DFT results

r²SCAN gives Cs2I6Si [Fm-3m, No. 225] a magnetic moment of 0.0 μB/atom.
r²SCAN gives gallium arsenate [Pna2_1, No. 33] a formation energy of -1.6 eV/atom. Experimentally, GaAsO4 (P3121) has a formation enthalpy of -240.6 kcal/mol (298 K).
DD-r2SCANH with spin-orbit coupling predicts that thenardite-type cadmium orthosilicate has a theoretical band gap of 4.5 eV.
r²SCAN gives the (100) surface of Cr2VBO6 [P21/c] a surface energy of 1.7 J/m2.
HSE predicts that Co3Mg17O20 [I4/m, No. 87] has a largest atomic moment of 2.62 μB, a magnetisation of 0.00 T and a lead of parallel spins over the best other order of -8 meV per magnetic atom.
r²SCAN gives La3NaS3Si [I4_132, No. 214] a volume of 27 Å³/atom.
r²SCAN gives BiPtSe [P2_13, No. 198] a volume of 23 Å³/atom.
HSE06, as a correction to r2SCAN predicts that the (112) surface of RbBa2O(PO4) [I4/mcm] (remark: about 0.4 eV more on a face of like energy) has an ionisation energy by HSE06 at the most stable face of 2.94 eV and an electron affinity by HSE06 of -1.43 eV.
r²SCAN predicts that the (210) surface of TaNb [P42/mmc] has a surface energy of 2.4 J/m2.
r2SCAN+rVV10 predicts that Al3SbTe3 [Pc] has a density of 4.47 g/cm³, an energy above competing phases of -1 meV/atom and a cohesive energy of 3.51 eV/atom.
r2SCAN+rVV10 gives Bi2Nb2RbW13 [P4/nmm, No. 129] a mean surface energy of the equilibrium shape of 0.56 J/m², a share of the equilibrium shape on its main form of face of 84 %, a flatness of the equilibrium shape of 9.83, an elongation of the equilibrium shape of 1 and a sphericity of the equilibrium shape of 0.44.
r²SCAN gives O9Rh2Te3 [Pnma, No. 62] a magnetic moment of 0.0 μB/atom.
r²SCAN gives Hf8N7Pt2 [R-3m, No. 166] a formation energy of -1.7 eV/atom.
r2SCAN+rVV10 gives B3 beryllium telluride a density of 5.03 g/cm³, an energy above competing phases of -460 meV/atom and a cohesive energy of 3.64 eV/atom. Experiment gives BeTe (F-43m) a density of 5.1 g/cm³ (zincblende) and a cohesive energy of 661 kJ/mol (heats of formation).
HSE predicts that Rh2Si3Te3 [R-3] has a theoretical least direct gap of 1.17 eV.
r²SCAN predicts that a (100)-oriented surface of AgAuSe [C2/m, No. 12] has an ionization potential of 5.2 eV.
r²SCAN gives O9Sb2SrTa2 [R32, No. 155] a bulk modulus of 29 GPa.
HSE gives GdIn13Se21 [P1, No. 1] a theoretical band gap of 1.4 eV.
r2SCAN+U gives Ti24Ta2O53 [C2] a volume of 11 Å³/atom.
r²SCAN predicts that GaIn3N4 [Pmn2_1, No. 31] has a density of 6.77 g/cm³, an energy above competing phases of 15 meV/atom and a cohesive energy of 3.87 eV/atom.
r²SCAN gives a (101)-oriented surface of Cu2Si2Sm [I4/mmm, No. 139] a work function of 2.7 eV.
HSE gives La3Ga3V2O12 [Ia-3d] a theoretical least direct gap of 3.21 eV and a theoretical band gap with spin-orbit coupling of 3.20 eV.
r2SCAN with independent particles and HSE06's gap, at long wavelengths predicts that AlP [Pbca] (gap: HSE06, wavelength: 589, thickness: 500) has a long-wave refractive index by independent particles of 2.69 and a long-wave birefringence by independent particles of 0.034. In experiments on AlP (zincblende, F-43m), the refractive index is 3 (at 500 nm).
r2SCAN+rVV10 predicts that a (101)-oriented surface of CrRb3Se4 [Pnma, No. 62] has a work function of 3.1 eV.